| Compound | Case | Functional | Remark | Migration barrier of the pair of substitutional Cu and a vacancy on Rh sites (along [-101]) [eV] | Migration barrier of the pair of substitutional Cu and a vacancy on Rh sites (along [1-21]) [eV] |
|---|---|---|---|---|---|
| diffusion of Cu along the coincidence interface between Rh(111) and Ti-terminated TiN(111) | 16:13 coincidence cell, rotation angle 13.9°, TiN strained by -0.4% and -0.4% | r2SCAN | this method missed its lab check; an idealized interface; metastable, as the host can rebuild around the defect | 1.86 | 1.86 |